{"formula": "4H-SiC", "case": "Sc_C, 4H crystal, +1 charged defect, Sc relaxes away from the C h-site, interstitial-like with an adjacent vacancy", "xc": "HSE06", "remark": "from a small supercell, whose images affect the defect strongly", "interatomic distance between Sc and the 3rd through 4th nearest of the carbon atoms neighboring it or its unrelaxed position [Å]": 2.43, "k_stretch(Sc–C) for the 3rd–4th closest C to Sc among those adjacent to it or to its initial site [eV/Å²]": 2.5, "distance r(Sc–Si) to the 4th–5th closest Si (counting the neighbours of Sc and those of its starting position) [Å]": 2.45, "Sc–Si stretching force constant for the 4th to 5th nearest Si among the neighbors of Sc and of its initial site [eV/Å²]": 8.7, "Sc–Si distance (6th nearest Si among the neighbors of Sc and of its original site) [Å]": 3.03, "Sc–Si stretching force constant for the 6th nearest Si among the neighbors of Sc and of its initial site [eV/Å²]": 0.3}